Computed values

AlB4N5 (space group I-4) by PET-MAD-S 1.6 (machine-learned potential) → elastic constant C44 331.1 GPa, Poisson's ratio (Hill average) 0.202, Vickers hardness (empirical estimate) 41.38 GPa, longitudinal speed of sound in a polycrystal 14.48 km/s, transverse speed of sound in a polycrystal 8.855 km/s, elastic Debye temperature 1547 K
tantalum gallium indium carbide (Ta₄GaInC₂) (space group No. 187) by PET-OMat-S (machine-learned potential) → elastic constant C44 121.7 GPa, Poisson's ratio (Hill average) 0.259, longitudinal speed of sound in a polycrystal 4.957 km/s, transverse speed of sound in a polycrystal 2.828 km/s, elastic Debye temperature 378.4 K
magnesium lanthanum nickel phosphide (MgLaNi₂P₂) (space group No. 164) by SevenNet-l3i5 (machine-learned potential) → elastic constant C44 54.45 GPa, Poisson's ratio (Hill average) 0.333, longitudinal speed of sound in a polycrystal 5.724 km/s, transverse speed of sound in a polycrystal 2.862 km/s, elastic Debye temperature 378.7 K
SrCu₂Sn intermetallic (space group No. 166) by MACE-MPA-0 (machine-learned potential) → elastic constant C44 17.02 GPa, Poisson's ratio (Hill average) 0.273, longitudinal speed of sound in a polycrystal 3.777 km/s, transverse speed of sound in a polycrystal 2.110 km/s, elastic Debye temperature 243.4 K